DFT results

## reduced-density amorphous InGaZnO4 (ρ = 5.53 g cm⁻³), O atom (bonded to 3 In and 1 Ga; 3.63 Å from the defect) at an O vacancy (charge +2; the missing O was bonded to 3 In and 1 Ga; nearest metals Ga at 2.1 Å, In at 2.3 Å, In at 2.6 Å, In at 2.6 Å and Ga at 3.3 Å)
r²SCAN results
remark: such values missed their lab check; a learned potential made the glass; includes a lasting rearrangement of the glass
C_Q(¹⁷O): 1.60 MHz
quadrupolar asymmetry: 0.70